First-principles data

## Ba3P2S8 (P-3m1), (11-20) surface
r²SCAN results
surface energy: 0.29 J/m2

## trigonal Li₂CdO₂ (P3̄m1)
r²SCAN results
bulk modulus: 111 GPa

## orthorhombic LaSi (Cmcm)
r²SCAN results
shear modulus: 45 GPa
Young's modulus: 110 GPa

## tetragonal Hf₂NiAl₈ (P4/mmm)
r²SCAN results
volume: 16.2 Å³/atom

## InGaAlSb3 (Imm2)
HSE results
calculated band gap: 0.95 eV

## orthorhombic YCo₂B₆ (Immm)
r²SCAN results
density: 5.72 g/cm³
energy above competing phases: 40 meV/atom
cohesive energy: 6.09 eV/atom
states at Fermi level: 0.26 per eV per atom

## monoclinic C₆O₂F₄ (P2₁/c)
diffusion Monte Carlo on cohesion (with LDA's fixed nodes, against r2SCAN+rVV10) results
correction by diffusion Monte Carlo to the cohesive energy: -0.12 eV per atom

## triclinic Ag₃Hf₂F₁₄ (P1̄)
r²SCAN results
calculated band gap: 0.97 eV

## ε-TiH2 (I4/mmm)
r²SCAN results
shear modulus: 24 GPa
Young's modulus: 68 GPa

## Li2Mn(CO3)(PO4) (P-1)
r2SCAN+U results
energy of formation: -2.22 eV/atom

## monoclinic SrLaMgTaO₆ (Pc)
the RPA on formation and cohesion (on r2SCAN's orbitals) results
formation energy by the RPA: -3.39 eV per atom

## hexagonal ScNi₅(112̄2) slab (P6/mmm)
r²SCAN results
surface energy: 2.28 J/m2

## monoclinic CrV₂Te₄ (Cm)
r2SCAN+rVV10 results
calculated band gap: 0.00 eV

## triclinic Fe₇Al₁₂(101̄) slab (P1̄)
r²SCAN results
surface energy: 1.74 J/m2

## monoclinic RaPd₃P₂(111̄) slab (C2/m)
r²SCAN results
work function: 3.77 eV

## tetragonal Ti₅Ni₃ (P4/mmm)
r2SCAN+rVV10 results
bulk modulus: 157 GPa

## Co2Al (P-3m1), (0001) surface
r²SCAN results
work function: 4.17 eV

## hexagonal PbSc₃N₂(101̄0) slab (P6₃/mmc)
GGA-PBEsol results
work function: 3.14 eV

## AgAlGeSe4 (I-4)
r²SCAN results
density: 4.88 g/cm³
energy above competing phases: -1 meV/atom
cohesive energy: 3.48 eV/atom

## orthorhombic K₂MnO₃(201) slab (Cmcm)
r2SCAN+U results
ionization energy: 3.33 eV

## cubic BaSrCaMoO₆ (F4̄3m)
r²SCAN results
density: 5.27 g/cm³
energy above competing phases: 37 meV/atom
cohesive energy: 5.75 eV/atom

## triclinic Li₅Mn₆O₁₂ (P1)
HSE results
energy of formation: -1.99 eV/atom

## trigonal RaMg₂Sb₂ (P3̄m1)
r2SCAN+rVV10 results
bulk modulus: 40 GPa

## hexagonal YNi₃ZnB(0001) slab (P6/mmm), spin-paired calculation
r²SCAN results
surface energy: 1.72 J/m2

## MnNi5 (C2/m)
r²SCAN results
shear modulus: 94 GPa
Young's modulus: 242 GPa

## Sc2ZrWO8 (I-4)
G0W0 with the Bethe-Salpeter equation (from r2SCAN) results
remark: estimated for the indirect exciton, with the direct one at 4.05 eV
calculated optical gap by G0W0 and the Bethe-Salpeter equation: 3.93 eV

## hexagonal TiGa₆(0001) slab (P6₃/mmc)
r²SCAN results
surface energy: 0.89 J/m2

## tetragonal AgGa₂AsSe₂ (I4̄m2)
r2SCAN+rVV10 results
shear modulus: 23 GPa
Young's modulus: 62 GPa

## cubic SrFeO₃
r²SCAN results
volume: 11.2 Å³/atom

## chalcopyrite AgInS₂
r2SCAN+rVV10 results
density: 4.91 g/cm³
energy above competing phases: -10 meV/atom
cohesive energy: 3.55 eV/atom
expt.: density = 4.97 g/cm³ (chalcopyrite)

## LaGaSe2 (Pm)
r2SCAN+rVV10 results
density: 6.19 g/cm³
energy above competing phases: 28 meV/atom
cohesive energy: 4.78 eV/atom

## tetragonal MnFeAl₄ (P4/mmm)
r²SCAN results
volume: 13.3 Å³/atom